DFT results

HfSiO4 (#109) | PBEsol (remark: doubtful: the cell and its end members may not have kept one structure) | alloy formation enthalpy from the P42/mnm parent compounds HfO2 and SiO2 163.8 meV/atom
HfSi3O8 (#71) | MACE-MPA-0 (machine-learned potential) (remark: doubtful: the cell and its end members may not have kept one structure) | alloy formation enthalpy from the P42/mnm parent compounds HfO2 and SiO2 128.6 meV/atom